* shorted parallel-plate capacitor made of (0001)-oriented WZ Ga<sub>0.67</sub>Sc<sub>0.33</sub>N and (111)-oriented, nitrogen-terminated HfN electrodes, 8-cation-layer film, minority cations ordered in zigzag chains, rocksalt HfN electrodes strained to the film lattice, monodomain with sharp interfaces, at the contact where P points away from the electrode: r2SCAN+rVV10 (remark: not checked against measurements; an electrode reconstructed) density of atomic contacts across the interface between film-side Sc and electrode-side Hf 7.0 per nm², minimum Sc(film)–Hf(electrode) interatomic distance d<sub>min</sub> 3.38 Å, mean separation of film Sc and electrode Hf atoms in contact across the interface 3.38 Å